First-principles data

Within BEEF-vdW, Os2SrO6 (#162) (remark: doubtful: differences from other cells or methods may come from unequal k-meshes, smearings or other settings) is found to have a lowest optical phonon frequency at Γ (imaginary shown as negative) of 106.4 cm^-1. NbMo (Cmm2) was studied in PBEsol, where its lowest optical phonon frequency at Γ (imaginary shown as negative) equals 68.08 cm^-1, its electron-phonon coupling constant λ equals 0.328 and its electron mean free path λ (300 K) equals 12.07 nm. TiPdGe (F-43m) (+0.75% biaxial strain in the (110) plane) was studied in PBEsol, where its lowest optical phonon frequency at Γ (imaginary shown as negative) equals 203.5 cm^-1. ordered Sn0.75Ge0.25Se (#8) (external pressure of 0.5 GPa) was studied in r2SCAN, where its lowest optical phonon frequency at Γ (imaginary shown as negative) equals 18.90 cm^-1. Ru2SrGeP (#107) was studied in HSE06, where its lowest optical phonon frequency at Γ (imaginary shown as negative) equals 122.5 cm^-1. Within PET-OMat-S (machine-learned potential), Mn4Pd4BiSb3 (P-43m) is found to have a lowest optical phonon frequency at Γ (imaginary shown as negative) of 74.52 cm^-1. La2B2O4SeS (Cm) was studied in PBEsol, where its lowest optical phonon frequency at Γ (imaginary shown as negative) equals 51.17 cm^-1, its mean high-frequency relative permittivity equals 4.001 and its zero-frequency electronic refractive index (directional average) equals 2.000. RhPt2Al2 (P-3m1) was studied in PBEsol, where its lowest optical phonon frequency at Γ (imaginary shown as negative) equals 114.1 cm^-1.